DFT results

Task: estimate the rev-vdW-DF2 result for Si3H8 adsorbed on Si-terminated MnP-type RhSi(011) (axes b < a < c) precovered with 7.6 Cl per nm² (1.58 nm² cell) (remark: an adsorbed state may be short-lived).
Answer: longest Si-H bond length within the adsorbate 1.50 Å and Si-Si bond length within the adsorbate 2.35 Å

Task: estimate the rev-vdW-DF2 result for Si₃H₈ adsorbed on Si-terminated PtSi(011) (axes b < a < c) precovered with 5.1 F per nm² (1.58 nm² cell) (remark: it may split as it lands).
Answer: longest Si-H bond length within the adsorbate 1.55 Å and Si-Si bond length within the adsorbate 2.35 Å